hexagonal Ac1 Au4 Zn6 (space group P-6m2); RPBE (remark: −2.58 eV on another face); DFT-RPBE adsorption energy E_ads of Cl -1.67 eV
(010)-oriented orthorhombic Ir6 Si1 Zn5 surface (space group Immm), slab: large; RPBE; DFT-RPBE adsorption energy E_ads of Cl -1.59 eV; OH adsorption energy (RPBE) -0.77 eV; RPBE adsorption energy of Cl relative to that of OH -0.81 eV
(112)-oriented tetragonal ordered Zr0.5Ti1.5As surface (space group I4mm), slab: large; RPBE; DFT-RPBE adsorption energy E_ads of Cl -2.594 eV
(10-11)-oriented rhombohedral Al1 Ca1 Cu2 surface (space group R-3m), slab: large; RPBE; DFT-RPBE adsorption energy E_ads of Cl -2.45 eV